First-principles data

Ag5CuGe2 [Pmm2, orthorhombic] was studied in LDA+SOC, where its density of states within about 0.4 eV of the Fermi level equals 0.265 states/eV per atom.
Within DFT-PBE, Co_Ni in Fe2NiPt [Cmmm, orthorhombic] (dopant: Co, 12.5%) is found to have a density of states within about 0.4 eV of the Fermi level of 0.800 states/eV per atom, a spin polarisation near the Fermi level of -48.54 %, a net spin moment of the cell of 53.19 μB and a largest spin moment on one atom of 2.778 μB.
Within PBEsol+SOC, a two-dimensional structure of MoTaTe4 (remark: doubtful) is found to have a density of states within about 0.4 eV of the Fermi level of 0.585 states/eV per atom.
C4Nb2TaTi [P2/m, monoclinic] was studied in RPBE, where its density of states within about 0.4 eV of the Fermi level equals 0.337 states/eV per atom.